Computed values

Mg on Ga's site with added H near the interface of pseudomorphic Al0.25Ga0.75N on GaN(0001) (4.0 Å into the Al0.25Ga0.75N from interface 1, the Ga face, (0001), of GaN against Al0.25Ga0.75N) was studied in DFT-HSE06 (remark: one site in one model; not checked against measurements), where its binding energy (positive if bound) relative to interstitial H 5.0 Å into the Al0.25Ga0.75N (Fermi level at the VBM of GaN) equals 0.87 eV, its binding energy (positive if bound) relative to interstitial H 5.0 Å into the Al0.25Ga0.75N (Fermi level at mid-gap of GaN) equals 1.00 eV and its binding energy (positive if bound) relative to interstitial H 5.0 Å into the Al0.25Ga0.75N (Fermi level at the CBM of GaN) equals 0.22 eV.